Task: estimate the revTPSS result for neutral interstitial Ti (Ti_i) in Hf2O8TiZr (space group I-4) (24-atom cell, chemical potentials of the pure elements) (remark: doubtful: it includes the strain energy of another functional's geometry).
Answer: formation energy E_f 1.18 eV

Q: What does PBEsol give for a neutral Nb antisite on the Ti site (Nb_Ti) (site 1 of 2) in C5NbTa2Ti2 (space group Cm) (30-atom cell, chemical potentials of the pure elements) (remark: doubtful: it includes the strain energy of another functional's geometry)?
A: The formation energy E_f is 0.73 eV.